formula & symmetry & method & remark & result \\
\hline
Cs₂WO₄ & Pnma & DFT (r2SCAN) & - & incompressibility 21 GPa; shear modulus G 6 GPa; Young's modulus 16 GPa \\
Y3Pd4 & R-3 & r2SCAN, for the best-conducting or the mean polarisation & above a zero of ε1 at 2.28 eV that is too damped to count & energy of the lowest-lying plasmon mode for the most conducting or the mean polarization 10.75 eV \\
BaCN₂ & I4/mcm & G0W0 with spin-orbit coupling & - & calculated band gap E_g 4.69 eV \\
GaHTe & Cmc2₁ & r2SCAN+D4 & - & mean atomic volume 22.1 Å3/atom \\